First-principles data

PBEsol on HSE06 geometries run on baddeleyite-type hafnium dioxide, indium-lithium pair (In(Hf)–Li(i)), charge +1, spin 1/2, about C1 symmetry, nucleus: Hf with 7 O at 2.05 to 2.24 Å, 3.56 Å from the atom with the most spin (remark: the isotropic part lacks core polarization) finished: isotropic hyperfine coupling constant of ¹⁷⁷Hf = -9.43 MHz, dipolar ¹⁷⁷Hf hyperfine coupling constant T (A∥ = a_iso + 2T) = -0.31 MHz